{"formula": "single Al adatom at an A-type step on Al(111) with In in every other edge site", "xc": "transition-state theory on r2SCAN+rVV10", "remark": "this method missed its lab check on barriers; the adatom is metastable, as it's lower once it enters or rearranges the surface; the added element's arrangement is assumed; the prefactor is assumed, and may be tenfold off; only a scale, as the barrier is under 3 kT", "rate constant k(25 °C) per path for descent of the step by the exchange mechanism [s⁻¹]": 3e+11, "rate constant k(100 °C) per path for descent of the step by the exchange mechanism [s⁻¹]": 4.9e+11, "rate constant k(250 °C) per path for descent of the step by the exchange mechanism [s⁻¹]": 8.5e+11, "rate constant k(400 °C) per path for descent of the step by the exchange mechanism [s⁻¹]": 1.2e+12}